Calculated properties

Q: What does r2SCAN on r2SCAN+rVV10 geometries give for a surface Ru atom (bonded to H, O and 9 Ru; 1.1 Å below the adsorbate-free surface's top heavy atom; one of 2 alike) beside the adsorbed product of the step N2H4 → NHNH2* + H* (N2H4 dissociates at a bond to H) on Ru(0001) with a quarter monolayer of atomic oxygen adsorbed at hcp hollows in a (2×2) arrangement (coverage = 0.99/nm2) (remark: the product may have lower forms)?
A: The initial-state Bader charge of Ru (no core hole) is 0.27 e and the Bader charge on Ru in the core-hole state, including the charge of the hole is -0.05 e.

Q: What does r2SCAN on r2SCAN+rVV10 geometries give for a surface Ru atom (bonded to 6 Al and 4 Ru, and to N of the adsorbate; 0.2 Å above the adsorbate-free surface's top heavy atom; one of 2 alike) beside intact adsorbed SiH(NMe2)3 on bare (110) face of RuAl (coverage = 1.00/nm2) (remark: at best metastable, as a reacted form is lower)?
A: The initial-state Bader charge of Ru (no core hole) is -1.52 e and the Bader charge on Ru in the core-hole state, including the charge of the hole is -1.38 e.